Calculated properties

Task: estimate the HSE result for ordered In0.75Ga0.25SeTe in P1.
Answer: mean distance from In to its 4 nearest neighbours 2.763 Å

Q: What does r²SCAN give for ordered Al1.5In0.5O3 in Cm?
A: The mean distance from In to its 4 nearest neighbours is 2.119 Å and the mean distance from Al to its 4 nearest neighbours is 1.827 Å.

Task: estimate the r²SCAN result for AlIn5P2As3Sb in Pm.
Answer: mean distance from In to its 4 nearest neighbours 2.648 Å and mean distance from Al to its 4 nearest neighbours 2.470 Å

Task: estimate the r2SCAN+D3(BJ) result for ordered Al0.125In0.125Ga0.75Te0.75S0.25 in Cm.
Answer: mean distance from In to its 4 nearest neighbours 2.611 Å and mean distance from Al to its 4 nearest neighbours 2.399 Å